{"compound": "BaZn2Al", "space_group": "R-3m", "method": "GGA-PBEsol", "near-Fermi-level density of states (DOS, window half-width ≈ 0.4 eV) [states/eV per atom]": 0.638}
{"compound": "zirconium molybdenum selenide (ZrMoSe4)", "system": "As_Se defect (next to 2 Mo and 1 Zr) in a sheet, 1/24 substitution", "method": "DFT-LDA", "remark": "doubtful: a missing or small moment may come from starting with too little spin, or none", "calculated width of the largest electronic gap close to EF [eV]": 0.212, "calculated energy of the lowest unoccupied state relative to the highest occupied state [eV]": 0.000}
{"compound": "mercury(II) bromide", "space_group": "P-3m1", "system": "Br_i (q = 0) defect, in the bromine-rich limit, using a cell of 27 atoms", "method": "r2SCAN+D3(BJ)", "formation energy [eV]": 1.26}
{"compound": "lanthanum iridium germanide (LaIrGe)", "system": "(001) film, thickness t ≈ 10 Å (ordered-cell indices)", "method": "r²SCAN", "near-Fermi-level density of states (DOS, window half-width ≈ 0.2 eV) [states/eV per atom]": 0.601}